[band alignment (HSE06, as a correction to r²SCAN+rVV10)] chalcopyrite copper thiogallate, (110) surface, against: water: CBM energy above the H⁺/H₂ level at pH 7 (HSE06) = 0.23 eV, E(O₂/H₂O) − EV (HSE06, pH 7) = 0.75 eV, minimum HSE06 band-edge margin of the lowest-energy surface for straddling the water redox potentials at neutral pH = 0.23 eV
[band alignment (HSE06, as a correction to r²SCAN+rVV10)] Ba2CdS3 (Pnma), (001) surface (remark: from the mean of two faces 1.1 eV apart): HSE06 min(CBO, VBO) vs. InP = -0.24 eV, hybrid-functional (HSE06) hole barrier ΔEv from InP for the most stable surface = -0.24 eV, conduction-band discontinuity with respect to InP (HSE06 hybrid functional, lowest-energy surface) = 1.98 eV
[hybrid DFT (HSE06)] TlAl16Sb15O48 (R3): calculated band gap in the presence of spin-orbit coupling = 2.52 eV
[r²SCAN+rVV10] HfSe2S (P21/m), (10-1) surface: γ_surf = 0.3 J/m^2
[DFT (r2SCAN)] Zr4Au3 (I4/mmm): ρ = 11.08 g/cm^3, energy above the convex hull of competing phases = 21 meV per atom, atomization energy per atom = 5.23 eV/atom, Fermi-level density of states = 0.45 per eV per atom
[DFT (r2SCAN)] tetragonal CaNiRuGe2 (I-4m2, no. 119), neutral ruthenium vacancy defect (Vac_Ru), ruthenium-rich environment: ΔEf = 0.8 eV
[DFT (r2SCAN)] cubic InCr4Se8 (F-43m, no. 216), (100) surface: CH4 adsorption energy ΔE_ads in the molecular state from r2SCAN = -0.06 eV
[DFT (r2SCAN)] YRh2Si2 (I4/mmm): net magnetic moment μ = 0.0 μB per atom
[hybrid DFT (HSE06)] tetragonal AgZn2BO4 (I-42m, no. 121): calculated Eg^dir = 3.06 eV, calculated band gap in the presence of spin-orbit coupling = 2.05 eV, ρ = 6.22 g/cm^3, energy above the convex hull of competing phases = 59 meV per atom
[DFT (r2SCAN)] Al3BC (P63/mmc): E_f = -0.2 eV/atom
[a search for hops corrected in HSE06 (with a learned potential, which alone relaxed some or all structures)] inverse spinel FeGa2O4 (Imma, no. 74): HSE06-calculated migration energy Em of Cu_i along the easiest route = 0.475 eV
[r²SCAN+rVV10] orthorhombic Ca4As3 (Pbam, no. 55): bulk modulus B0 = 46 GPa